First-principles data

Crystal; Case; Theory; Remark; Mean ICOHP of the intact back bonds to Rh before the modification (surface Rh bonded to 1 O of the added atoms) [eV]; Mean ICOHP of the intact back bonds to Rh after the modification (surface Rh bonded to 1 O of the added atoms) [eV]
O-adsorbed Rh(111) (θ = 4.0 O/nm², initially adsorbate-free surface); in-plane supercell area: 0.75 nm2; r2SCAN+rVV10; "from a provisional projection; r2SCAN+rVV10's magnetism here may be an artefact"; -1.27; -1.14